| Crystal | Symmetry | Case | Method | Remark | Result |
|---|---|---|---|---|---|
| cubic copper (111) covered by tetragonal chromium dioxide (101) | - | - | r²SCAN+rVV10 | - | ideal work of separation 1.94 J m-2; shortest interatomic distance across the interface 1.95 Å; contact potential across the interface 0.971 eV |
| F-43m GaSb(100) on I4/mcm RbN3(001) | - | - | r²SCAN+rVV10 | - | ideal work of separation 0.826 J m-2; shortest interatomic distance across the interface 2.10 Å; interface dipole potential 0.485 eV |
| cubic indium phosphide (110) on top of cubic zinc gallate (110) | - | - | r²SCAN+rVV10 with HSE06 band edges | - | valence band offset ΔE$_v$ (positive if lower in ZnGa$_2$O$_4$) 2.44 eV; conduction band offset ΔE$_c$ (positive if lower in ZnGa$_2$O$_4$) -0.598 eV |
| hafnium oxide (001) (tetragonal zirconia structure) with a tungsten (110) overlayer | - | - | r²SCAN+rVV10 | this method failed a lab check: a work of adhesion's change between two substrates | ideal work of separation 2.15 J m-2; W$_{adh}$ (upper limit 2 × metal surface energy) 2.15 J m-2; wetting angle 117 ° |
| hexagonal yttrium indium oxide (10$\bar{1}$0) covered by cubic titanium nitride (100) | - | - | r²SCAN+rVV10 | - | shortest interatomic distance across the interface 2.06 Å; interface dipole potential -0.00545 eV |
| CdTh$_6$Te$_5$ | P4/mmm, No. 123 | - | r²SCAN+rVV10 | - | formation energy from the elements -1.04 eV/atom |
| Cmcm BaPd(010) on Imma BaAg2(011) | - | - | r²SCAN+rVV10 | - | ideal work of separation 0.767 J m-2; shortest interatomic distance across the interface 2.82 Å; contact potential across the interface -0.150 eV |
| gallium selenide (0001) (P$\bar{6}$m2) on top of trigonal thulium oxysulfide (0001), lattice match 2 | - | - | r²SCAN+rVV10 with HSE06 band edges | 4f levels left out | valence band offset ΔE$_v$ (positive if lower in Tm$_2$O$_2$S) 0.426 eV; conduction band offset ΔE$_c$ (positive if lower in Tm$_2$O$_2$S) -1.93 eV |
| MgPd$_{11}$P$_2$ | P4/mmm, No. 123 | partner: Cu(001) | r2SCAN meta-GGA | - | work of adhesion W$_{ad}$ on Cu(001) (r2SCAN) 3.27 J m-2; wetting ratio with the copper (001) surface calculated using the r²SCAN meta-GGA 0.94 |
| CoNi3 | Pmma | - | r2SCAN meta-GGA | - | formation energy from the elements 0.02 eV/atom |
| monoclinic zirconia (11$\bar{1}$) covered by cubic barium selenide (100) | - | - | r²SCAN+rVV10 | - | ideal work of separation 0.629 J m-2; shortest interatomic distance across the interface 2.64 Å; interface dipole potential -0.728 eV |
| Ta$_3$WNiSi | Cmm2, No. 35 | - | DFT (PBEsol) | - | shear modulus G 142 GPa; E-modulus 359 GPa |
| ErOsIr (101) | Imma, No. 74 | - | r2SCAN meta-GGA | - | work function 3.00 eV |
| cubic yttrium oxide (110) covered by hexagonal thulium (0001) | - | - | r²SCAN+rVV10 | - | shortest interatomic distance across the interface 2.11 Å; interface dipole potential 2.44 eV |
| Fm-3m LiCl(100) on C2221 Y3TaO7(100), fit 2 | - | - | r²SCAN+rVV10 | - | ideal work of separation 0.856 J m-2; shortest interatomic distance across the interface 1.80 Å; interface dipole potential 1.02 eV |
| interface between Pt$_2$Ge and beryllium telluride (110) | - | - | r²SCAN with HSE06 band edges | this method failed a lab check: a barrier's change between two contacts on one III–V crystal; this method failed a lab check: a barrier's change between two nitrides or other such compounds on Si or Ge | Schottky barrier Φ$_n$ 1.75 eV; Schottky barrier Φ$_p$ 0.659 eV |
| cubic lithium antimonide (111) covered by cubic silver (111), lattice match 4 | - | - | r²SCAN+rVV10 | this method failed a lab check: work of separation | ideal work of separation 0.979 J m-2 |
| cubic indium phosphide (110) on top of hafnium oxide (110) (Pca2$_1$) | - | - | r²SCAN+rVV10 with HSE06 band edges | - | valence band offset ΔE$_v$ (positive if lower in HfO$_2$) 2.63 eV; conduction band offset ΔE$_c$ (positive if lower in HfO$_2$) -2.03 eV |
| interface between rhodium and zinc telluride (001) | - | - | r2SCAN meta-GGA | - | interfacial energy per unit area (γ$_{int}$) 0.927 J m-2 |
| P3121 GaPO4(0001) on P63/mmc WS2(0001) | - | - | r²SCAN+rVV10 | - | ideal work of separation 0.0200 J m-2; shortest interatomic distance across the interface 2.57 Å; interface dipole potential 1.18 eV |
| gallium nitride channel with an a-Ti$_{0.6}$P$_{0.4}$O$_{2.2}$ dielectric | - | - | dielectric-dependent PBE0 | a learned potential made the glass | theoretical energy gap of the insulator 5.92 eV |
| cubic lithium fluoride (100) on top of tetragonal strontium orthotitanate (001) | - | - | r²SCAN+rVV10 with HSE06 band edges | - | valence band offset ΔE$_v$ (positive if lower in Sr$_2$TiO$_4$) -3.70 eV; conduction band offset ΔE$_c$ (positive if lower in Sr$_2$TiO$_4$) 4.62 eV |
| RaLaFe$_2$O$_5$ | Pmma, No. 51 | - | r²SCAN+U | - | shear modulus G 60 GPa; E-modulus 157 GPa |
| Ir on amorphous Al2O3 | - | - | r2SCAN meta-GGA | a learned potential made the glass; this method failed a lab check: effective work function on HfO₂ | EWF 4.86 eV |